Computed values

Formula	Symmetry	System	Theory	Frequency of the lowest Γ-point optical mode (negative values denote imaginary frequencies) [cm^-1]	Mean κ_lat (T = 300 K) [W/(m·K)]	κ_L perpendicular to c at 300 K [W/(m·K)]	κ_ph ∥ c at 300 K [W/(m·K)]	κ_l,avg (300 K, no isotope scattering) [W/(m·K)]	experiment
lonsdaleite elemental silicon	-	+1.5% equibiaxial strain in (0001)	GGA-PBEsol	94.52	96.85	100.5	89.62	101.4	unstrained Si (diamond cubic, Fd-3m): thermal conductivity = 150 W/(m K) (300 K); unstrained Si (diamond, Fd-3m): thermal conductivity = 150 W/(m K)
Al6BP7	R3m	-	PET-OMat-S (machine-learned potential)	57.13	14.41	13.58	16.07	14.42	-